Crystal  Case  Functional  Remark  Formation energy (charge +1) [eV]  Formation energy (charge -1) [eV]
N on O's site in amorphous InGaZnO4 (cooled at 270 K/ps)  at an O site originally bonded to Ga at 1.84 Å, Zn at 1.98 Å, Zn at 2.15 Å, In at 2.20 Å, Fermi level at the conduction band minimum, against ½N2 and ½O2  DD-PBE0  a learned potential made the glass; not checked against measurements, and a related check on crystals missed; one site in one model  6.49  3.30